DFT results

monoclinic tricalcium uranate (P21/c, No. 14); r2SCAN; Ca phonon band center: 215 cm⁻¹; U phonon band center: 168 cm⁻¹; O phonon band center: 369 cm⁻¹
orthorhombic CdHg3Te4 (Pmn21, No. 31); r2SCAN+rVV10; Hg phonon band center: 58 cm⁻¹; Cd phonon band center: 93 cm⁻¹; Te phonon band center: 108 cm⁻¹
orthorhombic KRb2H3 (Immm, No. 71); r2SCAN+rVV10; Rb phonon band center: 66 cm⁻¹; K phonon band center: 98 cm⁻¹; H phonon band center: 590 cm⁻¹
half-Heusler NiZrGe; r2SCAN; Zr phonon band center: 189 cm⁻¹; Ni phonon band center: 210 cm⁻¹; Ge phonon band center: 186 cm⁻¹
orthorhombic CdGdCsTe3 (Cmcm, No. 63); r2SCAN+rVV10; Cs phonon band center: 53 cm⁻¹; Gd phonon band center: 90 cm⁻¹; Cd phonon band center: 99 cm⁻¹; Te phonon band center: 96 cm⁻¹
rhombohedral CaFe2Sb2P6O24 (R-3, No. 148); r2SCAN+U; Ca phonon band center: 169 cm⁻¹; Fe phonon band center: 256 cm⁻¹; Sb phonon band center: 245 cm⁻¹; P phonon band center: 648 cm⁻¹; O phonon band center: 518 cm⁻¹
monoclinic V2ZnSrO7 (P21/c, No. 14); r2SCAN; Sr phonon band center: 131 cm⁻¹; Zn phonon band center: 171 cm⁻¹; V phonon band center: 413 cm⁻¹; O phonon band center: 430 cm⁻¹
KCuPO4 (Cmce); r2SCAN; K phonon band center: 120 cm⁻¹; Cu phonon band center: 215 cm⁻¹; P phonon band center: 624 cm⁻¹; O phonon band center: 500 cm⁻¹
monoclinic CdCu2GeSeS3 (Cm, No. 8); r2SCAN; Cu phonon band center: 113 cm⁻¹; Cd phonon band center: 96 cm⁻¹; Ge phonon band center: 199 cm⁻¹; Se phonon band center: 159 cm⁻¹; S phonon band center: 266 cm⁻¹
Ca5Ge3 (I4/mcm); r2SCAN; average phonon wavenumber: 145 cm⁻¹; Debye temperature from the mean phonon frequency: 277 K; widest gap in the phonon density of states: 0 cm⁻¹; E_ZPE: 26.9 meV per atom; specific heat c_v at 298 K: 0.456 J/g·K
orthorhombic Rb2P3 (Fmmm, No. 69); r2SCAN+rVV10; Rb phonon band center: 74 cm⁻¹; P phonon band center: 247 cm⁻¹
rhombohedral ZnMn3O7·3H2O (R-3, No. 148); r2SCAN+U+rVV10; Zn phonon band center: 165 cm⁻¹; Mn phonon band center: 347 cm⁻¹; O phonon band center: 470 cm⁻¹; H phonon band center: 1664 cm⁻¹
hexagonal Rh3CaB2 (P6/mmm, No. 191); r2SCAN; Ca phonon band center: 173 cm⁻¹; Rh phonon band center: 176 cm⁻¹; B phonon band center: 476 cm⁻¹
orthorhombic V2CaBaO7 (Pnma, No. 62); r2SCAN; Ba phonon band center: 85 cm⁻¹; Ca phonon band center: 217 cm⁻¹; V phonon band center: 413 cm⁻¹; O phonon band center: 421 cm⁻¹
orthorhombic Cd3HgS4 (Pmn21, No. 31); r2SCAN+rVV10; Hg phonon band center: 57 cm⁻¹; Cd phonon band center: 99 cm⁻¹; S phonon band center: 248 cm⁻¹
SrZn2P2 (P-3m1); r2SCAN; Sr phonon band center: 123 cm⁻¹; Zn phonon band center: 133 cm⁻¹; P phonon band center: 263 cm⁻¹
tetragonal ZnYSbO (P4/nmm, No. 129); r2SCAN; Y phonon band center: 157 cm⁻¹; Zn phonon band center: 126 cm⁻¹; Sb phonon band center: 109 cm⁻¹; O phonon band center: 387 cm⁻¹
orthorhombic MnCe2N3 (Immm, No. 71); r2SCAN; Ce phonon band center: 148 cm⁻¹; Mn phonon band center: 267 cm⁻¹; N phonon band center: 405 cm⁻¹
LaTeCl (P4/nmm); r2SCAN+rVV10; La phonon band center: 102 cm⁻¹; Te phonon band center: 98 cm⁻¹; Cl phonon band center: 183 cm⁻¹
tetragonal iron thiogallate (I-42m, No. 121); r2SCAN; Fe phonon band center: 182 cm⁻¹; Ga phonon band center: 180 cm⁻¹; S phonon band center: 264 cm⁻¹
orthorhombic neodymium oxytungstate (P212121, No. 19); r2SCAN; Nd phonon band center: 140 cm⁻¹; W phonon band center: 190 cm⁻¹; O phonon band center: 433 cm⁻¹
triclinic C14H12CdN8S2 (P-1, No. 2); r2SCAN+rVV10; Cd phonon band center: 103 cm⁻¹; C phonon band center: 840 cm⁻¹; N phonon band center: 658 cm⁻¹; H phonon band center: 1637 cm⁻¹; S phonon band center: 231 cm⁻¹
orthorhombic C13H14Cl2CoN2 (Imm2, No. 44); r2SCAN+rVV10; N phonon band center: 687 cm⁻¹; H phonon band center: 1688 cm⁻¹; Co phonon band center: 181 cm⁻¹; C phonon band center: 858 cm⁻¹; Cl phonon band center: 149 cm⁻¹
monoclinic KLi3FeC6O12 (C2/c, No. 15); r2SCAN+U; K phonon band center: 73 cm⁻¹; Li phonon band center: 368 cm⁻¹; Fe phonon band center: 204 cm⁻¹; C phonon band center: 968 cm⁻¹; O phonon band center: 498 cm⁻¹
cubic CaBa2TeO6 (Fm-3m, No. 225); r2SCAN; Ba phonon band center: 96 cm⁻¹; Ca phonon band center: 264 cm⁻¹; Te phonon band center: 264 cm⁻¹; O phonon band center: 397 cm⁻¹
Sn2OF5 (C2/m); r2SCAN; Sn phonon band center: 183 cm⁻¹; O phonon band center: 482 cm⁻¹; F phonon band center: 281 cm⁻¹
orthorhombic VSr3N3 (Cmcm, No. 63); r2SCAN; Sr phonon band center: 130 cm⁻¹; V phonon band center: 325 cm⁻¹; N phonon band center: 399 cm⁻¹
La2HfO5 (C2/c); r2SCAN; La phonon band center: 137 cm⁻¹; Hf phonon band center: 156 cm⁻¹; O phonon band center: 381 cm⁻¹
CuCdF4 (I4/mcm); r2SCAN; Cu phonon band center: 215 cm⁻¹; Cd phonon band center: 135 cm⁻¹; F phonon band center: 292 cm⁻¹
monoclinic ScVP2O8 (C2/m, No. 12); r2SCAN+U; Sc phonon band center: 260 cm⁻¹; V phonon band center: 292 cm⁻¹; P phonon band center: 641 cm⁻¹; O phonon band center: 524 cm⁻¹
SrAgAs (P-62m); r2SCAN; Sr phonon band center: 122 cm⁻¹; Ag phonon band center: 68 cm⁻¹; As phonon band center: 133 cm⁻¹
tetragonal ZnAgPS4 (I-4, No. 82); r2SCAN; Ag phonon band center: 73 cm⁻¹; Zn phonon band center: 140 cm⁻¹; P phonon band center: 400 cm⁻¹; S phonon band center: 259 cm⁻¹